Relaxed structures from a DFT study of interstitial O near the interface of monoclinic HfO2(001) on amorphous SiO2

They can include metastable forms and reference structures, such as a clean host or a free molecule. Learned potentials proposed many of the starting structures, and made any amorphous part.

A periodic cell (Hf100O357Si78, charge -1, net moment 1 μB), relaxed in HSE06:
535
Lattice="11.5873 11.5557 0 -11.3424 11.5557 0 0 0 26.6217" pbc="T T T"
O -0.959 1.865 0.111
O 0.533 4.095 0.085
O -3.528 8.837 0.098
O 7.992 8.945 0.135
O -8.022 11.3 0.089
O 3.441 11.307 0.069
O -0.826 13.385 0.132
O 0.713 15.621 0.085
O 3.009 20.191 0.092
O 1.148 6.731 0.2
O 2.872 8.609 0.159
O -4.241 18.007 0.161
O -5.271 15.57 0.299
O 6.305 15.689 0.324
O 1.315 18.312 0.254
O -1.682 16.872 0.44
O -1.829 5.313 0.53
O 0.589 9.318 0.527
O -8.575 13.825 0.526
O 2.939 13.844 0.522
O 0.722 20.881 0.518
O -3.884 11.815 0.625
Hf 5.682 11.323 0.691
Hf -5.772 11.401 0.667
O 7.567 11.776 0.69
O -6.038 7.017 0.768
Hf -1.471 9.045 0.978
Hf 3.634 18.321 0.969
Hf -1.349 20.581 0.97
Hf 3.369 6.713 1.129
Hf 0.782 2.233 1.242
Hf 0.929 13.793 1.239
Hf -3.697 16.175 1.185
Hf -3.696 4.486 1.271
O 5.265 6.771 1.424
Hf 9.252 12.342 1.412
Hf -2.247 12.422 1.428
Hf -6.665 14.708 1.403
Hf 4.866 14.727 1.396
Hf 0.099 5.586 1.602
Hf -9.058 10.093 1.555
Hf 2.419 10.107 1.574
Hf 0.228 17.145 1.589
O 3.433 4.757 1.748
Hf 6.882 7.867 1.653
Hf -4.656 7.989 1.663
O 5.808 9.61 1.818
O -10.146 11.871 1.795
O 1.33 11.876 1.788
O 8.447 14.241 1.821
O -3.051 14.303 1.802
O 3.759 16.441 1.775
O -5.623 9.724 1.883
O -0.842 7.367 2.01
O -0.73 18.911 2.012
O -1.35 10.726 2.402
O 10.129 10.686 2.409
O -5.891 12.985 2.371
O 5.619 13.017 2.395
O -3.717 6.181 2.467
O 0.873 3.78 2.576
O -8.182 8.352 2.574
O 3.261 8.385 2.635
O 1.037 15.334 2.56
O -3.538 17.664 2.645
O -2.856 8.69 2.716
O 8.606 8.661 2.719
O 3.91 10.98 2.743
O -0.513 13.317 2.749
O -0.642 1.74 2.751
O 1.716 6.3 2.782
O -7.619 10.95 2.8
O -5.101 15.609 2.811
O 6.443 15.583 2.84
O 1.815 17.823 2.817
O -1.147 5.131 3.244
O 3.668 14.397 3.232
O 1.24 9.752 3.281
O 8.314 12.138 3.313
O -3.206 12.154 3.296
O -7.801 14.388 3.306
O -0.977 16.691 3.259
O 1.369 21.287 3.277
O -5.57 7.584 3.494
Hf 2.613 4.589 3.708
Hf -1.981 6.992 3.711
O 6.077 7.672 3.667
Hf -6.628 9.343 3.745
Hf 4.89 9.316 3.729
Hf -11.124 11.55 3.662
Hf 0.332 11.566 3.654
Hf 7.27 13.841 3.692
Hf -4.202 13.909 3.656
Hf 2.749 16.166 3.693
Hf -1.862 18.525 3.733
Hf 4.109 12.597 4.03
Hf -2.804 10.33 4.085
Hf 8.673 10.297 4.092
Hf -7.36 12.584 4.054
Hf 1.89 19.483 4.133
Hf -0.614 3.348 4.171
Hf -5.147 5.693 4.18
Hf 1.775 7.95 4.154
Hf -0.483 14.918 4.163
Hf -5.026 17.268 4.191
O 4.298 5.451 4.442
O 6.658 10.151 4.412
O -9.408 12.331 4.432
O 2.068 12.342 4.411
O -2.613 3.058 4.516
O -4.811 10.048 4.451
O -2.487 14.618 4.513
O 4.447 16.947 4.487
O -0.24 7.57 4.566
O -0.107 19.119 4.579
O -0.924 10.56 5.047
O -5.472 12.887 5.039
O 1.301 3.626 5.124
O -3.248 5.942 5.125
O 10.554 10.553 5.058
O 5.991 12.886 5.056
O 1.434 15.193 5.112
O -7.819 8.249 5.163
O 3.654 8.245 5.179
O -3.107 17.495 5.199
O -0.317 1.472 5.345
O 4.382 10.712 5.335
O -0.184 13.023 5.34
O 2.042 6.078 5.408
O -2.515 8.394 5.371
O -7.081 10.715 5.357
O -4.74 15.344 5.377
O 6.727 15.346 5.398
O 2.191 17.631 5.418
O -2.39 19.955 5.375
O 1.365 8.983 5.929
O -3.181 11.3 5.928
O 8.292 11.283 5.945
O -7.743 13.563 5.941
O 3.725 13.6 5.908
O 1.492 20.526 5.928
O -0.969 4.389 5.967
O -0.838 15.929 5.979
O 5.951 6.537 6.113
O -5.508 6.599 6.056
Hf 1.595 1.734 6.291
Hf -2.984 4.064 6.35
Hf -0.616 8.629 6.337
Hf -5.176 10.972 6.29
Hf 6.289 10.976 6.283
Hf 1.724 13.297 6.278
Hf -2.863 15.624 6.348
Hf -0.487 20.181 6.339
Hf 3.923 6.363 6.369
Hf 4.052 17.917 6.374
Hf -8.356 9.655 6.747
Hf 3.122 9.662 6.741
Hf -1.436 11.981 6.71
Hf 10.029 11.975 6.715
Hf -6.02 14.307 6.71
Hf 5.443 14.313 6.719
Hf 0.771 5.068 6.792
Hf -3.764 7.356 6.789
Hf 0.898 16.623 6.79
Hf -3.644 18.9 6.797
O 2.141 11.448 7.042
O 4.325 4.512 7.111
O -4.75 9.13 7.101
O 6.689 9.116 7.07
O -9.334 11.438 7.051
O -2.373 13.793 7.135
O 9.09 13.795 7.134
O 4.489 16.092 7.145
O -0.154 6.862 7.236
O -0.029 18.413 7.242
O -0.586 10.283 7.646
O 1.647 3.356 7.726
O -5.13 12.606 7.663
O 6.335 12.61 7.664
O 1.777 14.913 7.718
O -0.462 21.834 7.655
O -2.893 5.663 7.777
O -7.462 7.961 7.771
O 4 7.96 7.774
O -2.766 17.206 7.809
O -6.677 10.523 7.936
O 4.785 10.528 7.927
O 0.23 12.848 7.95
O 0.107 1.291 7.956
O 2.447 5.923 8.037
O -2.111 8.2 8.031
O -4.326 15.185 7.989
O 7.147 15.186 8
O 2.574 17.476 8.042
O -1.99 19.751 8.03
O 2.014 9.307 8.508
O -2.513 11.642 8.521
O 8.963 11.648 8.531
O 4.407 13.991 8.543
O 2.136 20.857 8.514
O -0.31 4.713 8.627
O -7.045 13.996 8.552
O -0.179 16.268 8.631
O -4.796 7.04 8.683
O 6.683 7.052 8.701
Hf -5.795 8.812 8.937
Hf 5.668 8.811 8.929
Hf -10.374 11.113 8.877
Hf 1.093 11.115 8.868
Hf -3.431 13.431 8.895
Hf 8.038 13.431 8.901
Hf 3.321 4.205 8.963
Hf 3.447 15.765 8.969
Hf -1.232 6.518 9.064
Hf -1.11 18.071 9.065
Hf -6.636 12.156 9.284
Hf 4.83 12.155 9.282
Hf 0.162 2.896 9.376
Hf -4.363 5.211 9.436
Hf 2.492 7.559 9.446
Hf -2.084 9.837 9.355
Hf 9.384 9.832 9.354
Hf 0.284 14.45 9.37
Hf -4.237 16.767 9.438
Hf 2.617 19.111 9.452
O -4.071 9.543 9.727
O 7.391 9.562 9.706
O -8.634 11.818 9.668
O 2.832 11.818 9.665
O -6.25 16.464 9.844
O -1.826 2.446 9.874
O 0.528 7.111 9.92
O -1.704 13.999 9.869
O 5.22 16.453 9.862
O 0.655 18.662 9.924
O -0.207 10.136 10.202
O -0.081 21.688 10.209
O 2.023 3.181 10.31
O -4.752 12.401 10.255
O 6.712 12.402 10.256
O 2.146 14.737 10.307
O -2.503 5.386 10.408
O -7.036 7.739 10.393
O 4.425 7.743 10.389
O -2.379 16.949 10.425
O -6.323 10.23 10.515
O 5.139 10.231 10.507
O 0.591 12.549 10.548
O -4.004 14.851 10.528
O 7.462 14.851 10.535
O 0.466 0.994 10.552
O 2.829 5.602 10.631
O 2.959 17.158 10.633
O -1.77 7.919 10.727
O -1.647 19.482 10.719
O 2.111 8.836 11.106
O 8.972 10.946 11.141
O -2.494 10.954 11.137
O -7.022 13.172 11.073
O 4.443 13.178 11.068
O 2.238 20.393 11.108
O -0.211 3.872 11.259
O -0.087 15.42 11.255
O -4.75 6.121 11.516
Hf -9.019 12.765 11.525
Hf 2.447 12.766 11.521
O -4.633 17.667 11.514
Hf -2.246 3.63 11.588
Hf 4.707 5.928 11.613
Hf -4.401 10.459 11.6
Hf 7.063 10.458 11.592
Hf -2.122 15.181 11.585
Hf 4.834 17.482 11.622
Hf 0.116 8.255 11.705
Hf 0.243 19.813 11.701
Hf -0.709 11.535 11.828
Hf 10.756 11.532 11.832
Hf -5.211 13.756 11.789
Hf 6.254 13.756 11.792
Hf -7.609 9.466 11.898
Hf 3.853 9.467 11.891
Hf 1.556 4.591 12.028
Hf 1.682 16.145 12.02
O 7.515 8.747 12.346
O -8.442 11.14 12.347
O 3.021 11.141 12.343
Hf -3.054 7.029 12.376
O -3.937 8.759 12.37
Hf -2.928 18.578 12.359
O -6.335 15.411 12.48
O 5.134 15.413 12.489
O 1.46 6.875 12.571
O 1.588 18.433 12.57
O -0.449 9.839 12.709
O -0.324 21.393 12.714
O 2.541 2.889 12.849
O -1.71 13.203 12.801
O 9.757 13.202 12.8
O 2.664 14.445 12.843
O -4.141 12.227 12.88
O 7.325 12.226 12.877
O -7.457 7.708 13
O 4.006 7.709 12.991
O -3.731 14.627 13.039
O 7.736 14.625 13.043
O -2.113 4.94 13.096
O -6.006 10.507 13.087
O 5.456 10.506 13.081
O -1.989 16.488 13.092
O -0.856 18.619 13.147
O -0.986 7.072 13.174
O -10.654 12.205 13.156
O 0.804 12.204 13.158
O 3.287 5.39 13.262
O 3.411 16.944 13.266
Si -7.344 14.663 13.536
Si 4.119 14.662 13.537
Si 2.718 6.882 13.579
O -6.562 13.156 13.602
O 4.901 13.156 13.597
Si -3.099 13.261 13.645
Si 8.368 13.258 13.644
O 0.604 16.333 13.642
Si 2.841 18.435 13.585
O 0.476 4.783 13.654
Si -0.874 5.585 13.936
Si -0.746 17.138 13.915
Si -6.312 11.608 14.232
Si 5.15 11.608 14.226
O 1.601 9.818 14.264
O -3.264 18.481 14.343
O 1.725 21.371 14.267
O -3.425 6.919 14.352
Si -10.646 11.271 14.463
Si 0.812 11.27 14.465
O -7.439 15.079 15.048
O 2.315 7.403 15.058
O -0.687 10.994 15.071
O 10.782 11.007 15.064
O -7.545 11.052 15.072
O 3.915 11.056 15.067
O 4.015 15.068 15.052
O 2.429 18.953 15.064
O -3.155 13.24 15.269
O 8.313 13.233 15.267
O -5.213 11.805 15.388
O 6.249 11.806 15.381
O -1.043 5.4 15.54
Si 1.62 8.792 15.528
O -0.906 16.958 15.515
Si 1.737 20.345 15.532
O -2.496 9.063 15.574
O 8.964 9.09 15.562
O -9.838 11.951 15.715
O 1.621 11.953 15.715
Si -3.278 7.637 15.766
Si -3.121 19.199 15.757
O 0.076 8.621 15.944
O 0.191 20.187 15.949
Si -1.11 9.737 16.014
Si -0.99 21.311 16.009
Si -4.459 12.94 16.236
Si 7.005 12.938 16.23
Si -8.571 11.117 16.297
Si 2.891 11.123 16.294
O 6.76 7.842 16.393
O -4.732 7.883 16.404
O 6.117 14.294 16.439
O -5.354 14.29 16.451
Si -6.746 15.136 16.49
Si 4.723 15.137 16.486
O -9.012 9.589 16.675
O 2.45 9.596 16.674
O 4.758 5.155 16.789
O 4.879 16.714 16.776
O -2.53 6.816 16.975
O -2.331 18.414 16.966
Si -1.261 5.83 17.078
Si -1.086 17.394 17.052
O -1.223 10.271 17.517
O 10.24 10.298 17.509
O -7.835 14.516 17.497
O 3.648 14.521 17.509
O 0.035 6.62 17.63
O 4.54 7.719 17.589
O -7.941 11.87 17.564
O 3.528 11.876 17.558
O 0.25 18.131 17.589
O -6.908 7.702 17.672
O -4.132 12.321 17.691
O 7.321 12.32 17.688
Si -5.398 8.31 17.794
Si 6.057 8.299 17.754
Si 4.122 6.176 17.882
O -5.159 9.893 17.911
O 6.319 9.881 17.86
Si 4.303 17.698 17.933
O 2.531 6.043 17.992
O -1.304 16.181 18.144
O 2.723 17.547 18.126
O -1.457 4.633 18.197
Si -8.278 13.241 18.363
Si 3.2 13.243 18.368
O 1.492 1.698 18.692
Si -4.427 11.083 18.725
Si 7.029 11.065 18.701
O 1.628 13.262 18.695
Si 1.156 6.381 18.755
Si 1.304 17.915 18.784
Si -1.392 10.563 19.079
Si 10.062 10.571 19.074
O -4.82 7.663 19.178
O 6.588 7.652 19.152
O 4.791 5.717 19.271
O 5.078 17.196 19.256
O -2.989 10.683 19.373
O 8.464 10.677 19.361
O -0.588 11.91 19.432
O 10.856 11.921 19.443
Si -0.652 15.903 19.631
Si -0.755 4.359 19.666
O 0.658 5.154 19.681
O 1.335 7.698 19.653
O -7.372 13.287 19.679
O 4.107 13.28 19.684
O 0.75 16.712 19.709
O 1.442 19.25 19.662
Si 0.381 1.454 19.848
Si 0.51 13.01 19.843
O -0.708 9.375 19.947
O -5.493 11.419 19.885
O 5.945 11.372 19.855
O -0.593 20.934 19.93
O -0.449 2.819 19.996
Si 6.039 6.403 20.021
O -0.333 14.368 19.978
Si -5.338 6.405 20.051
O -4.112 16.891 20.175
O -4.1 5.423 20.316
Si 0.74 8.906 20.516
O -9.642 10.111 20.459
O 1.831 10.114 20.46
Si 0.847 20.466 20.515
Si 4.953 12.337 20.676
Si -6.522 12.365 20.684
O -1.639 16.403 20.802
O -1.672 4.865 20.9
O -10.158 12.542 21.195
O 1.311 12.546 21.194
Si -3.108 16.588 21.408
Si -3.134 5.001 21.54
O -6.017 6.797 21.478
O 5.442 6.821 21.472
O -7.658 11.55 21.54
O 3.811 11.548 21.547
O -5.534 13.32 21.51
O 5.98 13.265 21.49
Si -9.258 11.23 21.583
Si 2.209 11.233 21.584
O 5.378 15.728 22.02
O -6.181 15.78 22.05
O 0.578 8.472 22.07
O 7.899 15.132 22.142
O -3.644 15.212 22.132
O 0.667 20.043 22.07
Si 6.403 14.527 22.38
Si -5.131 14.595 22.392
O -3.145 17.896 22.376
Si 5.055 5.744 22.618
Si 5.167 17.237 22.58
O -3.165 6.186 22.666
O -9.724 10.604 23.021
O 1.736 10.61 23.022
O 3.681 17.335 23.139
O 3.603 5.938 23.236
Si 0.769 9.337 23.423
Si 0.88 20.9 23.425
O -5.233 17.432 23.83
Si -3.829 18.209 23.834
O -5.446 5.857 23.853
O -0.671 9.821 23.942
O -5.295 14.026 23.908
O 6.24 13.955 23.895
Si -4.049 6.619 23.972
O -0.542 21.414 23.962
O -4.32 8.182 24.226
O 7.251 8.185 24.25
O -1.191 12.261 24.34
O 10.269 12.302 24.334
O -0.137 3.002 24.43
O 1.747 4.784 24.442
O 1.975 15.953 24.386
O -3.166 10.418 24.485
O 8.306 10.47 24.503
O -0.177 14.581 24.465
O 1.363 8.431 24.62
O -7.843 12.997 24.579
O 3.689 12.995 24.596
Si 3.409 16.641 24.59
O 1.464 19.971 24.607
Si 3.273 5.229 24.665
O -0.748 5.494 24.773
Si -1.64 10.769 24.8
Si 9.832 10.812 24.814
O -0.301 17.18 24.8
O -2.836 17.477 24.848
Si 5.003 13.941 24.92
Si -6.55 13.98 24.907
O -7.202 15.442 24.936
O 4.424 15.433 24.959
Si 0.37 4.388 25.098
Si 0.564 15.877 25.093
Si -0.344 1.635 25.22
Si -0.252 13.186 25.227
O -3.3 6.041 25.286
Si -4.174 9.419 25.281
Si 7.337 9.431 25.3
O -5.508 10.197 25.697
O 5.97 10.178 25.69
O -10.213 12.604 25.691
O 1.27 12.678 25.663
O 3.53 17.703 25.738
Si -1.515 17.78 25.688
Si -1.77 6.226 25.779
O 3.551 6.206 25.862
O -1.318 7.732 26.014
Si -8.576 12.632 25.983
Si 2.906 12.656 25.977
O -1.175 19.308 25.997
Si 1.383 8.223 26.218
Si 1.503 19.78 26.206
O -1.483 10.757 26.41
O 10.006 10.808 26.429
O -6.182 13.315 26.358
O 5.376 13.338 26.39
